Computed values

When ScBa2TaO6 in Amm2 is calculated with DFT (r2SCAN) (remark: doubtful), the hole mass (harmonic mean over directions) is 1.718 m_e.

When CsSrIrH6 in #216 is calculated with DFT (LDA) (remark: doubtful: it includes the strain energy of another functional's geometry), the energy of formation is -0.6 eV per atom.

When Rb2SBr4 in #139 is calculated with PET-OMat-S (machine-learned potential) (remark: without LO-TO splitting), the top optical phonon is 208 cm⁻¹.

We ran PET-MAD-S 1.6 (machine-learned potential) on BaSrAl2Ga2O8 in P-3 (-0.5% biaxial strain in the (0001) plane) and found that its volume is 14 Å³ per atom.

We ran DFT (PBEsol) on Mg2LaBiO6 in #148 and found that its elastic Debye temperature is 457.4 K.

We ran PET-OMat-S (machine-learned potential) on Mg2Hg5Te7 in #160 and found that its bulk modulus is 33 GPa.

We ran DFT (PBEsol) on Ti2ZnGe in #123 and found that its elastic constant C13 is 106.5 GPa, its elastic constant C33 is 199.6 GPa, its elastic constant C44 is 116.3 GPa, its Poisson's ratio (Hill average) is 0.270, its longitudinal speed of sound in a polycrystal is 5.931 km/s and its transverse speed of sound in a polycrystal is 3.331 km/s.

We ran MGGAC on InPO4 in #82 and found that its theoretical band gap is 4.6 eV. When InPO4 (orthorhombic, Cmcm) is measured, the band gap is 4.5 eV.

When Ta2NbB4 in Immm is calculated with DFT (PBEsol) (remark: without LO-TO splitting), the top optical phonon is 769 cm⁻¹.

We ran hybrid DFT (HSE06) on Ta3AlB8 in #191 and found that its volume is 9 Å³ per atom.

We ran DFT (r2SCAN) on Zr5NbC2N4 in #187 and found that its resistivity from phonons at 300 K (in the basal plane) is 29.82 μΩ cm, its resistivity from phonons at 300 K (along c) is 33.24 μΩ cm, its electron-phonon coupling constant λ is 0.299 and its electrons' mean free path at 300 K is 8.875 nm.

When Ag2HgGeS4 in #82 is calculated with hybrid DFT (HSE06), the volume is 23 Å³ per atom.

When Li2TlSb in #225 is calculated with r2SCANh, the theoretical smallest direct gap is 0.815 eV.

When Zr3Ti3CoSe2 in #189 is calculated with DFT (PBEsol), the volume is 17 Å³ per atom.

When ScTiAu2 in #123 is calculated with r2SCAN+rVV10, the volume is 18 Å³ per atom.

When CaY2Pt2Au in #107 is calculated with DFT (PBEsol), the bulk modulus is 88 GPa.

When Hf4Pd in #139 is calculated with optB86b-vdW, the density of states within about 0.2 eV of the Fermi level is 1.058 states/eV per atom.

When Fe3GaSn2 in #191 is calculated with PBEsol+SOC, the net moment is 0.0 μB per atom.

We ran hybrid DFT (HSE06) on TiNi2Al3 in P4/mmm (on the lattice of CoNi2Al3) and found that its theoretical band gap is 0.0 eV.

We ran hybrid DFT (HSE06) on La3Zn2Ga in #123 (-0.75% equibiaxial strain in (100)) and found that its density of states within about 0.2 eV of the Fermi level is 0.909 states/eV per atom, its energy relative to the unstrained cell is 0.664 meV/atom and its mean in-plane stress, positive in tension is -0.491 GPa.

We ran DFT (PBEsol) on Pr2Zr2O5S2 in I4/mmm (remark: without LO-TO splitting) and found that its top optical phonon is 805 cm⁻¹.

We ran rMS-RPBEl on LuZr3N4 in Cmmm and found that its density of states within about 0.2 eV of the Fermi level is 0.265 states/eV per atom.

When Cs2AgAuTiS4 in #21 (1 GPa) is calculated with HISS+SOC, the theoretical smallest direct gap is 3.050 eV.

When MoRu3 in #221 is calculated with DFT (PBEsol), the volume is 14 Å³ per atom.